DFT results

Q: What does MACE-MPA-0 (machine-learned potential) give for monoclinic AgGaSTe (space group Cc)?
A: The enthalpy of formation is -0.4 eV per atom.

Task: estimate the HLE17 result for tetragonal Ce5Si3 (space group I4/mcm) (remark: doubtful).
Answer: maximum site-projected spin moment 1.679 μ_B

Task: estimate the DFT (LDA) result for trigonal Li3YAs2 (space group P-3m1) (remark: doubtful: it includes the strain energy of another functional's geometry).
Answer: enthalpy of formation -1.1 eV per atom

Q: What does PET-MAD-S 1.6 (machine-learned potential) give for B4P2AsSb (space group Cm)?
A: The Debye temperature from elastic wave velocities is 710.7 K.

Q: What does DFT-HSE06 give for the neutral Li interstitial (Li_i) in trigonal NbSi4C5 (space group P3m1) (70-atom simulation cell, with respect to the elemental phases) (remark: doubtful: it includes the strain energy of another functional's geometry)?
A: The formation energy is 0.4 eV.

Task: estimate the MACE-MPA-0 (machine-learned potential) result for monoclinic Ti4TaRu (space group C2/m).
Answer: compression modulus 166 GPa

Task: estimate the DFT-PBEsol result for Er incorporated on the vanadium sublattice (Er_V) in gurimite (barium orthovanadate) (on 1 of 8 sublattice sites).
Answer: substitution energy 4.6 eV

Q: What does DFT-r2SCAN give for the (010) surface of Cd2HgS2Se (space group Imm2) (6.3 Å film)?
A: The conduction band minimum below the vacuum level is 4.2 eV.

Q: What does DFT-r2SCAN give for the (0001) surface of V2WMo2 (space group R-3m) (4.4 Å film)?
A: The electronic density of states near the Fermi level (within about 0.2 eV) is 1.056 states/eV per atom.

Q: What does HISS give for the (010) face of monoclinic Zn3SSe2 (space group Cc) (5.9 Å thick film)?
A: The calculated direct gap Eg,dir is 3.472 eV.

Q: What does rev-vdW-DF2 give for orthorhombic SrMgPtGa2 (space group Imm2)?
A: The electronic density of states near the Fermi level (within about 0.2 eV) is 0.542 states/eV per atom.

Q: What does DFT-PBEsol give for the (100) surface of CaRu2CP (space group Cmcm) (3.8 Å film)?
A: The calculated band gap is 0.0 eV.

Q: What does DD-RSH-CAM give for orthorhombic Ag2CdGeS4 (space group Pmn2_1)?
A: The calculated widest DOS gap near the Fermi level EF is 2.241 eV and the calculated energy gap between occupied and unoccupied states is 2.241 eV.
Experimentally, Ag2CdGeS4 (orthorhombic, Pna2_1, Pna21) has a band gap of 2.32 eV.

Q: What does DFT-HSE06 give for the (010) face of monoclinic Sc2CuGe2 (space group C2/m) (6.0 Å thick film)?
A: The electronic density of states near the Fermi level (within about 0.2 eV) is 0.451 states/eV per atom.

Task: estimate the DFT-r2SCAN result for Bi incorporated on the Cd sublattice (Bi_Cd) in orthorhombic Cd2GeAs4 (space group Pnma) (on 1 of 8 sublattice sites).
Answer: lattice constant a 7.276 Å, unit-cell parameter b 7.480 Å, c lattice constant 13.02 Å, average nearest-neighbor distance at the 4-coordinate dopant site 2.901 Å and ΔV_atom/V_atom 2.038 %

Q: What does DFT-r2SCAN give for a sheet of MnTeMoO6 (space group P21212) (1 layer) (remark: not the ground state)?
A: The net spin moment is 0.6 μB per atom.

Task: estimate the PBEsol+SOC result for the (100) face of tetragonal UIr2Si2 (space group P4/nmm) (6.1 Å thick film) (remark: not the ground state).
Answer: E_surf 2.2 J m⁻²

Q: What does DFT-HSE06 give for the (100) face of tetragonal Ti2NiAl (space group I4/mmm) (6.2 Å thick film)?
A: The workfunction is 4.1 eV.

Q: What does HSEsol give for the (100) face of tetragonal SrFeB (space group P4/nmm) (9.2 Å thick film)?
A: The calculated band gap is 0.0 eV.

Q: What does MACE-MPA-0 (machine-learned potential) give for Pt incorporated on the Pd sublattice (Pt_Pd) (next to 6 Cd and 3 Gd) in trigonal GdPdCd (space group P31m) (on 1 of 9 sublattice sites)?
A: The substitution energy is -0.3 eV.

Task: estimate the mTASK result for monoclinic SnPtS2Se2 (space group C2/m).
Answer: calculated direct gap Eg,dir 1.860 eV

Task: estimate the PET-OMat-S (machine-learned potential) result for orthorhombic Y4Cd4AlGa3 (space group Imm2) (remark: doubtful: the cell and its end members may not have kept one structure).
Answer: alloy formation enthalpy from the P63/mmc parent compounds YCdAl and YCdGa -1.127 meV atom⁻¹

Q: What does PET-MAD-S 1.6 (machine-learned potential) give for LaPd2Ga (space group P63/mmc) (remark: without LO-TO splitting)?
A: The maximum zone-center phonon frequency (no LO-TO splitting) is 187 cm^-1.

Task: estimate the DFT (LDA) result for Cd4HgZn3Se8 (space group Cm).
Answer: calculated energy gap between occupied and unoccupied states 0.157 eV and calculated widest DOS gap near the Fermi level EF 0.238 eV

Task: estimate the DFT-HSE06 result for the (10-11) surface of VW8Mo4 (space group R-3m) (7.6 Å film).
Answer: calculated band gap 0.0 eV

Task: estimate the DFT-PBEsol result for tetragonal CaIn2Ga2 (space group I4/mmm).
Answer: electronic density of states near the Fermi level (within about 0.4 eV) 0.315 states/eV per atom

Task: estimate the DFT-HSE06 result for a (100)-oriented film of SrRhZn (around 9 Å in thickness, indices relative to the ordered structure's axes, outermost Rh exchanged for Cu).
Answer: workfunction 3.1 eV

Q: What does DFT-PBEsol give for CrRu3 (space group P63/mmc)?
A: The V/N is 13 Å³/atom.

Q: What does DFT-r2SCAN give for Cr substituting for Ti in alpha-Ti (space group P63/mmc) (1 in 36)?
A: The electronic density of states near the Fermi level (within about 0.4 eV) is 1.145 states/eV per atom, the spin polarisation in the vicinity of the Fermi level is 3.46 %, the total magnetization of the cell is 2.918 μ_B and the maximum site-projected spin moment is 3.379 μ_B.

Task: estimate the r2SCAN+rVV10 result for monoclinic Mg2Ac4Ni2O11N (space group Pm) (closely spaced impurity pair).
Answer: total magnetization of the cell 2 μ_B and maximum site-projected spin moment 0.824 μ_B

Task: estimate the DFT-r2SCAN result for the (010) face of orthorhombic Au2Ag6Sb (space group Immm) (4.3 Å thick film).
Answer: E_surf 1.0 J m⁻²

Task: estimate the optB88-vdW result for the (010) surface of Nb3Ru (space group Immm) (9.0 Å film).
Answer: electronic density of states near the Fermi level (within about 0.2 eV) 0.887 states/eV per atom